Computed values

The reaction GeH3SiH3(g) → GeH3* + SiH3* (dissociative adsorption) at the two atoms of one dimer (bare Si and bare Si) on Si(001) 2x1 (rest of the surface covered with Cl) (slab area 2.36 nm² per cell) was studied in r²SCAN+rVV10, where its d(Ge–Si) of the new bond in the product equals 2.39 Å and its length of the new Si-Si bond in the product equals 2.35 Å.